Computed values

r2SCAN on r2SCAN+rVV10 geometries gives intact adsorbed AlCl3 on siloxane-bridged α-quartz SiO₂(0001), bare (at a coverage of 0.70/nm²) an E_vac(with adsorbate) − E_vac(without adsorbate) of 0.83 eV.
r2SCAN on r2SCAN+rVV10 geometries predicts that the adsorbed product of the step O-AlH2(NEtMe2)* + H2O → O-AlH(OH)(NEtMe2)* + H2 (earlier: AlH3(NEtMe2) binds at O-H and loses H as H2) on surface-hydroxylated (0001) α-Al₂O₃ (areal density of bridging OH = 15.3 nm⁻²) (at a coverage of 0.73/nm²) (remark: the product may have lower forms) has an E_vac(with adsorbate) − E_vac(without adsorbate) of 0.24 eV.
r2SCAN on r2SCAN+rVV10 geometries predicts that intact adsorbed pyridine on fluorinated anatase TiO₂ (101) with 5.2 terminal F per nm² plus 5.2 bridging F per nm² (at a coverage of 0.86/nm²) has an E_vac(with adsorbate) − E_vac(without adsorbate) of -1.53 eV.
r2SCAN on r2SCAN+rVV10 geometries gives the adsorbed product of the step O-H* + O-HfCl3* → (O)2HfCl2* + HCl (earlier: HfCl4 binds at O-H and loses Cl as HCl) on hydroxylated (001) surface of monoclinic HfO₂ with 7.6 bridging OH groups per nm² (at a coverage of 0.95/nm²) (remark: the product may have lower forms) an E_vac(with adsorbate) − E_vac(without adsorbate) of 0.72 eV.
r2SCAN on r2SCAN+rVV10 geometries gives adsorbed atomic F on H–Si(100)(2×1) with one Si–H bond per dimer atom (at a coverage of 0.85/nm²) (remark: a bond of the surface opens) an E_vac(with adsorbate) − E_vac(without adsorbate) of 0.07 eV.
r2SCAN on r2SCAN+rVV10 geometries gives intact adsorbed NF3 on hydroxylated (1̄11) surface of monoclinic ZrO₂ with 4.5 bridging OH groups per nm² (at a coverage of 0.75/nm²) (remark: at best metastable, as a reacted form is lower) an E_vac(with adsorbate) − E_vac(without adsorbate) of -0.06 eV.
r2SCAN on r2SCAN+rVV10 geometries gives intact adsorbed SiMe3Cl on clean Cu₂O(111) (at a coverage of 0.81/nm²) (remark: another termination may be more stable; the surface is metastable, as it has a lower form; includes a rearrangement of the slab; at best metastable, as a reacted form is lower) an E_vac(with adsorbate) − E_vac(without adsorbate) of -1.20 eV.